Relaxed structures from a DFT study of interstitial Ag at the 90° Shockley partial in Si (Fd-3m)

They can include metastable forms and reference structures, such as a clean host or a free molecule. Learned potentials proposed many of the starting structures, and made any amorphous part.

The defect in the dipole's cell (AgSi576, charge +1), relaxed in r2SCAN:
577
Lattice="18.8602 -18.9094 0.0129 21.0645 18.9094 -0.0214 0 0 15.3992" pbc="T T T"
Si 19.654 -16.151 0.017
Si 21.84 -15.348 0.019
Si 15.091 -12.971 0.01
Si 21.742 -12.991 0.013
Si 17.312 -12.188 0.015
Si 23.926 -12.164 0.012
Si 10.546 -9.85 0.011
Si 17.271 -9.825 0.011
Si 23.897 -9.823 0.008
Si 19.495 -9.047 0.011
Si 19.519 -6.688 0.011
Si 26.117 -6.71 0
Si 28.331 -5.954 0.021
Si 8.258 -5.881 0.009
Si 15.071 -5.893 0.004
Si 21.746 -5.902 0.007
Si 28.351 -3.611 0.028
Si 15.166 -3.528 0.004
Si 21.844 -3.544 0.008
Si 3.682 -2.758 0.019
Si 17.439 -2.755 0.004
Si 24.077 -2.757 -0.001
Si 17.734 -0.406 0.013
Si 1.09 0.396 0.029
Si 19.971 0.398 -0.005
Si 20.254 2.748 0.006
Si 7.344 2.79 0.001
Si 13.744 2.894 0.016
Si 22.502 3.544 0.006
Si 29.267 3.451 0.015
Si 15.953 3.605 0.007
Si 36.343 3.581 -0.004
Si 29.348 5.846 0.015
Si 16.015 5.939 0.009
Si 22.613 5.902 0.004
Si 18.225 6.71 0.003
Si 24.857 6.679 0.006
Si 24.89 9.046 0.003
Si 11.644 9.059 -0.01
Si 18.248 9.056 0.005
Si 13.85 9.82 0.024
Si 20.456 9.848 -0.002
Si 27.125 9.831 0.014
Si 20.424 12.203 -0.004
Si 27.102 12.206 0.001
Si 16.023 12.934 -0.012
Si 22.632 12.994 -0.005
Si 22.54 15.352 -0.008
Si 18.114 16.124 -0.01
Si 30.583 -2.958 0.142
Si 3.354 -0.399 0.08
Si 7.632 0.427 0.071
Si 13.829 12.153 0.056
Si 13.348 0.612 0.263
Si 31.064 -0.734 0.7
Ag 31.989 1.619 0.76
Si 11.135 0.616 1.254
Si 33.361 -0.629 1.667
Si 11.719 -3.423 1.805
Si 10.58 2.867 1.76
Si 18.552 -15.341 1.948
Si 18.432 -12.985 1.94
Si 25.027 -12.961 1.923
Si 13.925 -12.226 1.94
Si 20.638 -12.196 1.937
Si 13.905 -9.839 1.93
Si 20.599 -9.841 1.933
Si 27.186 -9.823 1.907
Si 29.405 -9.102 1.926
Si 9.428 -9.036 1.942
Si 16.145 -9.05 1.939
Si 22.806 -9.046 1.935
Si 29.396 -6.784 1.935
Si 16.17 -6.676 1.941
Si 22.827 -6.698 1.932
Si 9.434 -6.632 1.929
Si 18.416 -5.903 1.937
Si 25.041 -5.922 1.926
Si 11.687 -5.821 1.869
Si 25.117 -3.574 1.928
Si 4.835 -3.534 1.948
Si 18.515 -3.54 1.94
Si 33.749 -2.928 1.93
Si 20.765 -2.751 1.931
Si 14.056 -2.7 1.908
Si 27.538 -0.465 1.886
Si 21.038 -0.4 1.914
Si 23.308 0.389 1.866
Si 37.724 0.4 1.918
Si 23.609 2.739 1.92
Si 4.083 2.76 1.934
Si 16.964 2.755 1.937
Si 19.189 3.547 1.933
Si 25.901 3.493 1.918
Si 6.233 3.607 1.905
Si 12.713 3.729 1.921
Si 19.295 5.901 1.929
Si 25.981 5.869 1.922
Si 32.728 5.902 1.915
Si 12.736 6.036 1.931
Si 14.95 6.737 1.934
Si 21.519 6.698 1.928
Si 8.344 6.764 1.862
Si 28.264 9.034 1.938
Si 14.955 9.064 1.945
Si 21.554 9.057 1.927
Si 17.153 9.845 1.929
Si 23.779 9.846 1.926
Si 17.12 12.188 1.928
Si 23.756 12.211 1.923
Si 19.312 12.985 1.923
Si 25.979 13.009 1.926
Si 19.217 15.335 1.917
Si 21.402 16.141 1.916
Si 21.094 18.5 1.927
Si 16.359 -16.149 1.959
Si 31.593 -6.03 2.023
Si 27.331 -2.815 1.961
Si 7.058 -2.705 1.956
Si 14.528 -0.373 2.009
Si 4.484 0.413 2.001
Si 16.744 0.401 1.961
Si 32.905 3.539 1.982
Si 28.241 6.634 1.96
Si 31.573 -3.706 2.104
Si 6.796 -0.339 2.107
Si 30.169 2.653 2.065
Si 29.715 0.292 2.341
Si 11.233 -0.342 3.461
Si 34.269 0.333 3.683
Si 9.471 3.682 3.695
Si 26.09 -9.074 3.84
Si 12.779 -9.024 3.849
Si 12.793 -6.626 3.825
Si 10.659 -2.648 3.753
Si 24.272 -0.409 3.831
Si 36.58 -0.418 3.788
Si 1.111 0.404 3.848
Si 26.488 0.362 3.791
Si 13.685 2.782 3.827
Si 22.515 3.541 3.846
Si 22.624 5.905 3.848
Si 9.452 6.006 3.764
Si 24.871 6.685 3.845
Si 24.908 9.061 3.846
Si 20.415 12.193 3.849
Si 27.146 12.254 3.846
Si 22.621 12.984 3.846
Si 22.522 15.34 3.842
Si 18.113 16.143 3.839
Si 19.664 -16.146 3.874
Si 21.846 -15.341 3.872
Si 15.077 -13.002 3.864
Si 21.74 -12.991 3.863
Si 17.3 -12.207 3.863
Si 23.931 -12.195 3.858
Si 10.546 -9.853 3.867
Si 23.891 -9.853 3.856
Si 17.268 -9.843 3.86
Si 19.492 -9.058 3.859
Si 19.52 -6.699 3.857
Si 26.088 -6.747 3.851
Si 28.304 -6.049 3.856
Si 15.055 -5.866 3.864
Si 21.743 -5.907 3.857
Si 8.321 -5.801 3.864
Si 28.32 -3.743 3.867
Si 21.84 -3.552 3.853
Si 34.823 -3.617 3.887
Si 15.126 -3.49 3.87
Si 8.311 -3.387 3.854
Si 3.657 -2.767 3.864
Si 24.065 -2.764 3.851
Si 17.419 -2.742 3.867
Si 3.341 -0.407 3.871
Si 17.719 -0.393 3.922
Si 13.43 0.425 3.901
Si 19.989 0.397 3.873
Si 20.266 2.748 3.855
Si 26.954 2.695 3.889
Si 34.042 2.707 3.867
Si 7.299 2.892 3.857
Si 36.253 3.542 3.854
Si 15.901 3.553 3.857
Si 29.351 5.838 3.919
Si 15.992 5.905 3.859
Si 18.207 6.688 3.852
Si 31.604 6.656 3.869
Si 11.644 6.77 3.852
Si 18.237 9.037 3.851
Si 11.639 9.089 3.859
Si 13.857 9.81 3.878
Si 20.445 9.837 3.852
Si 27.147 9.862 3.855
Si 13.843 12.132 3.914
Si 16.021 12.95 3.863
Si 30.453 -2.877 4.03
Si 7.706 0.602 4.123
Si 29.282 3.442 4.057
Si 29.882 -0.632 4.55
Si 9.909 0.607 5.124
Si 27.672 -0.626 5.535
Si 10.448 2.85 5.627
Si 11.709 -3.432 5.739
Si 33.415 -0.431 5.714
Si 37.707 0.396 5.709
Si 8.359 6.746 5.714
Si 21.111 18.508 5.744
Si 16.327 -16.154 5.801
Si 18.529 -15.353 5.798
Si 18.421 -12.995 5.792
Si 25.026 -12.945 5.796
Si 13.947 -12.2 5.786
Si 20.629 -12.206 5.789
Si 20.59 -9.851 5.787
Si 13.918 -9.825 5.771
Si 27.195 -9.831 5.76
Si 22.797 -9.061 5.78
Si 29.4 -9.069 5.794
Si 9.426 -9.038 5.793
Si 16.154 -9.045 5.782
Si 16.18 -6.678 5.778
Si 22.813 -6.716 5.782
Si 29.396 -6.747 5.803
Si 9.433 -6.639 5.787
Si 31.6 -6.006 5.843
Si 18.424 -5.905 5.781
Si 25.023 -5.949 5.776
Si 11.681 -5.828 5.764
Si 4.82 -3.551 5.78
Si 25.078 -3.615 5.78
Si 18.527 -3.547 5.78
Si 27.287 -2.908 5.773
Si 20.776 -2.752 5.781
Si 33.702 -2.795 5.784
Si 7.028 -2.708 5.77
Si 14.016 -2.694 5.818
Si 21.052 -0.403 5.793
Si 4.322 0.408 5.822
Si 16.585 0.407 5.845
Si 23.288 0.402 5.778
Si 16.952 2.749 5.784
Si 4.088 2.772 5.785
Si 23.584 2.752 5.785
Si 19.185 3.539 5.777
Si 25.854 3.53 5.792
Si 32.867 3.516 5.795
Si 6.243 3.63 5.801
Si 12.659 3.583 5.753
Si 12.704 5.927 5.762
Si 19.293 5.898 5.777
Si 25.967 5.896 5.781
Si 32.791 5.889 5.777
Si 14.916 6.693 5.784
Si 21.52 6.689 5.774
Si 28.222 6.672 5.815
Si 14.938 9.032 5.8
Si 21.554 9.049 5.773
Si 28.255 9.057 5.788
Si 17.144 9.814 5.776
Si 23.779 9.834 5.772
Si 17.122 12.156 5.774
Si 23.751 12.199 5.768
Si 19.306 12.986 5.771
Si 25.971 12.994 5.77
Si 19.218 15.343 5.767
Si 21.406 16.145 5.767
Si 31.578 -3.683 5.897
Si 6.53 -0.374 5.883
Si 14.263 -0.333 5.947
Si 30.647 2.675 5.91
Si 31.228 0.365 6.173
Si 9.816 -0.373 7.308
Si 26.762 0.33 7.544
Si 10.408 -2.681 7.596
Si 24.441 -0.413 7.643
Si 34.519 0.371 7.602
Si 9.469 3.675 7.587
Si 9.444 5.997 7.641
Si 19.655 -16.149 7.722
Si 21.841 -15.346 7.721
Si 15.078 -12.993 7.715
Si 21.744 -12.99 7.714
Si 17.299 -12.199 7.717
Si 23.928 -12.161 7.712
Si 10.55 -9.86 7.716
Si 17.265 -9.834 7.712
Si 23.901 -9.82 7.708
Si 19.49 -9.051 7.711
Si 12.786 -9.049 7.698
Si 26.108 -9.041 7.685
Si 12.814 -6.664 7.675
Si 19.518 -6.691 7.711
Si 26.126 -6.702 7.7
Si 8.258 -5.879 7.71
Si 15.069 -5.895 7.705
Si 21.745 -5.903 7.708
Si 28.338 -5.937 7.723
Si 28.38 -3.592 7.731
Si 34.809 -3.634 7.684
Si 8.185 -3.507 7.698
Si 15.165 -3.529 7.704
Si 21.846 -3.544 7.709
Si 3.682 -2.757 7.719
Si 17.438 -2.756 7.705
Si 24.081 -2.755 7.702
Si 17.732 -0.407 7.713
Si 36.728 -0.411 7.663
Si 1.088 0.397 7.73
Si 19.969 0.398 7.696
Si 20.252 2.747 7.707
Si 27.019 2.691 7.668
Si 34.024 2.707 7.717
Si 7.346 2.79 7.7
Si 13.743 2.894 7.715
Si 22.5 3.545 7.709
Si 15.951 3.604 7.706
Si 36.234 3.552 7.707
Si 29.362 5.833 7.721
Si 16.015 5.939 7.708
Si 22.613 5.903 7.704
Si 31.609 6.648 7.698
Si 11.648 6.738 7.682
Si 18.225 6.71 7.702
Si 24.857 6.68 7.708
Si 24.89 9.047 7.703
Si 11.645 9.059 7.69
Si 18.248 9.056 7.704
Si 13.849 9.823 7.724
Si 20.455 9.849 7.698
Si 27.125 9.832 7.715
Si 20.423 12.204 7.696
Si 27.102 12.207 7.701
Si 16.02 12.94 7.688
Si 22.631 12.995 7.694
Si 22.539 15.353 7.692
Si 18.105 16.133 7.688
Si 3.353 -0.398 7.781
Si 7.633 0.428 7.771
Si 29.328 3.436 7.752
Si 13.827 12.155 7.757
Si 30.593 -2.857 7.855
Si 13.347 0.612 7.962
Si 31.135 -0.614 8.36
Si 11.135 0.616 8.954
Si 33.34 -0.607 9.359
Si 11.719 -3.423 9.505
Si 10.58 2.867 9.459
Si 16.335 -16.145 9.641
Si 18.535 -15.342 9.643
Si 18.43 -12.986 9.637
Si 25.029 -12.96 9.622
Si 13.9 -12.251 9.636
Si 20.636 -12.196 9.636
Si 13.895 -9.859 9.629
Si 20.6 -9.841 9.632
Si 27.188 -9.822 9.606
Si 16.135 -9.06 9.638
Si 29.406 -9.1 9.625
Si 9.429 -9.036 9.64
Si 22.808 -9.042 9.634
Si 29.4 -6.781 9.631
Si 16.166 -6.684 9.64
Si 22.833 -6.693 9.632
Si 9.434 -6.632 9.629
Si 18.412 -5.907 9.637
Si 25.048 -5.912 9.625
Si 11.686 -5.821 9.568
Si 25.135 -3.56 9.627
Si 4.835 -3.534 9.648
Si 18.514 -3.543 9.64
Si 33.748 -2.897 9.627
Si 20.764 -2.752 9.63
Si 14.055 -2.7 9.607
Si 21.037 -0.401 9.613
Si 27.603 -0.432 9.586
Si 23.308 0.389 9.564
Si 37.713 0.403 9.613
Si 23.613 2.738 9.618
Si 4.088 2.76 9.632
Si 16.961 2.755 9.636
Si 32.734 3.39 9.627
Si 19.185 3.547 9.632
Si 25.908 3.491 9.614
Si 6.237 3.608 9.604
Si 12.713 3.729 9.621
Si 32.724 5.805 9.617
Si 19.294 5.902 9.628
Si 25.985 5.868 9.62
Si 12.736 6.035 9.63
Si 14.95 6.736 9.633
Si 21.517 6.699 9.627
Si 8.346 6.766 9.561
Si 28.266 9.033 9.637
Si 14.955 9.063 9.643
Si 21.554 9.058 9.626
Si 17.153 9.846 9.628
Si 23.778 9.847 9.625
Si 17.119 12.189 9.625
Si 23.755 12.212 9.622
Si 19.31 12.988 9.621
Si 25.978 13.01 9.625
Si 19.214 15.338 9.613
Si 21.399 16.142 9.615
Si 21.085 18.501 9.625
Si 31.592 -6.016 9.719
Si 27.352 -2.79 9.656
Si 7.058 -2.705 9.655
Si 14.526 -0.373 9.709
Si 4.485 0.414 9.7
Si 16.742 0.402 9.661
Si 30.384 2.648 9.733
Si 28.246 6.632 9.658
Si 31.575 -3.69 9.784
Si 6.796 -0.339 9.806
Si 29.801 0.343 10.012
Si 11.233 -0.341 11.161
Si 34.254 0.335 11.373
Si 9.472 3.682 11.395
Si 26.091 -9.073 11.538
Si 12.777 -9.027 11.545
Si 26.09 -6.746 11.549
Si 12.792 -6.628 11.523
Si 24.068 -2.761 11.546
Si 10.658 -2.648 11.453
Si 24.283 -0.407 11.523
Si 36.57 -0.419 11.483
Si 1.111 0.404 11.542
Si 26.5 0.369 11.474
Si 33.997 2.703 11.516
Si 13.685 2.782 11.527
Si 22.51 3.542 11.539
Si 36.221 3.536 11.533
Si 22.624 5.905 11.545
Si 9.452 6.006 11.463
Si 31.605 6.644 11.545
Si 24.87 6.686 11.541
Si 18.237 9.038 11.549
Si 24.908 9.062 11.543
Si 20.414 12.193 11.546
Si 27.145 12.255 11.545
Si 22.621 12.984 11.545
Si 22.522 15.34 11.539
Si 18.111 16.144 11.536
Si 19.667 -16.146 11.561
Si 21.849 -15.34 11.566
Si 15.072 -13.008 11.554
Si 21.741 -12.991 11.56
Si 17.295 -12.21 11.559
Si 23.932 -12.194 11.556
Si 10.547 -9.862 11.56
Si 23.892 -9.852 11.554
Si 17.265 -9.846 11.557
Si 19.49 -9.059 11.557
Si 19.52 -6.7 11.556
Si 28.305 -6.048 11.552
Si 15.054 -5.868 11.562
Si 21.743 -5.906 11.554
Si 8.321 -5.8 11.562
Si 28.323 -3.742 11.56
Si 21.842 -3.551 11.55
Si 34.821 -3.616 11.574
Si 15.125 -3.491 11.569
Si 8.31 -3.386 11.553
Si 3.657 -2.767 11.563
Si 17.417 -2.742 11.565
Si 3.341 -0.407 11.568
Si 17.717 -0.393 11.621
Si 13.429 0.425 11.6
Si 19.986 0.397 11.57
Si 20.263 2.748 11.552
Si 26.975 2.696 11.576
Si 7.3 2.892 11.556
Si 15.9 3.554 11.557
Si 29.354 5.829 11.613
Si 15.992 5.905 11.558
Si 18.207 6.688 11.552
Si 11.644 6.77 11.551
Si 11.639 9.089 11.557
Si 13.858 9.809 11.575
Si 20.444 9.838 11.551
Si 27.146 9.864 11.551
Si 13.844 12.13 11.603
Si 16.021 12.951 11.56
Si 30.457 -2.878 11.716
Si 29.312 3.429 11.671
Si 7.706 0.602 11.823
Si 29.872 -0.633 12.212
Si 9.909 0.607 12.824
Si 27.672 -0.621 13.224
Si 10.447 2.85 13.328
Si 11.709 -3.432 13.438
Si 33.424 -0.441 13.41
Si 37.712 0.392 13.398
Si 8.359 6.745 13.413
Si 21.115 18.506 13.439
Si 16.343 -16.156 13.463
Si 18.541 -15.351 13.482
Si 18.423 -12.993 13.486
Si 25.026 -12.946 13.495
Si 13.948 -12.199 13.477
Si 20.631 -12.205 13.487
Si 20.591 -9.85 13.484
Si 13.918 -9.824 13.468
Si 27.194 -9.832 13.458
Si 22.798 -9.061 13.478
Si 29.4 -9.072 13.492
Si 9.426 -9.039 13.484
Si 16.154 -9.044 13.479
Si 29.395 -6.751 13.499
Si 16.18 -6.677 13.476
Si 22.813 -6.715 13.48
Si 9.432 -6.64 13.483
Si 31.603 -6.019 13.536
Si 18.425 -5.904 13.479
Si 25.024 -5.949 13.474
Si 11.68 -5.829 13.461
Si 4.82 -3.552 13.479
Si 25.077 -3.614 13.476
Si 18.527 -3.546 13.478
Si 27.286 -2.906 13.462
Si 20.776 -2.752 13.477
Si 33.712 -2.802 13.481
Si 7.028 -2.709 13.47
Si 14.016 -2.694 13.517
Si 21.053 -0.403 13.488
Si 4.322 0.407 13.52
Si 16.585 0.408 13.545
Si 23.288 0.402 13.468
Si 16.952 2.749 13.484
Si 4.087 2.772 13.481
Si 23.579 2.752 13.473
Si 19.186 3.54 13.476
Si 25.845 3.53 13.466
Si 32.875 3.529 13.465
Si 6.242 3.629 13.5
Si 12.659 3.583 13.454
Si 12.704 5.927 13.462
Si 19.293 5.898 13.476
Si 25.964 5.896 13.476
Si 32.788 5.899 13.462
Si 14.916 6.693 13.484
Si 21.52 6.689 13.472
Si 28.218 6.674 13.501
Si 14.938 9.032 13.498
Si 21.554 9.049 13.472
Si 28.254 9.058 13.484
Si 17.145 9.814 13.476
Si 23.779 9.834 13.471
Si 17.123 12.155 13.47
Si 23.751 12.199 13.467
Si 19.307 12.984 13.47
Si 25.971 12.994 13.469
Si 19.22 15.341 13.462
Si 21.408 16.144 13.465
Si 31.59 -3.698 13.571
Si 6.529 -0.374 13.582
Si 14.263 -0.333 13.646
Si 30.634 2.676 13.578
Si 31.223 0.329 13.85
Si 9.815 -0.373 15.008
Si 26.749 0.327 15.235
Si 10.408 -2.681 15.295
Si 24.431 -0.414 15.336
Si 34.554 0.37 15.289
Si 9.468 3.675 15.287
Si 9.443 5.997 15.34
Si 12.787 -9.047 15.395
Si 26.105 -9.047 15.384
Si 12.814 -6.662 15.373
Si 34.815 -3.64 15.381
Si 8.185 -3.508 15.397
Si 36.758 -0.421 15.361
Si 26.977 2.692 15.352
Si 34.144 2.781 15.36
Si 11.647 6.737 15.382
Si 31.598 6.66 15.376
